Computed values

rev-vdW-DF2 run on MoOCl3(ads) → MoOCl2(ads) + Cl(ads) on Mo(110) at a B precoverage of 23.2 nm⁻², A = 1.12 nm² (remark: this method missed its lab check on clean surfaces' barriers) finished: transition-state energy relative to the adsorbed reactant = 0.25 eV, Ea,app (from the gas-phase reactant) = -3.15 eV, transition-state energy relative to that on the clean surface, both referenced to the gas phase = 2.01 eV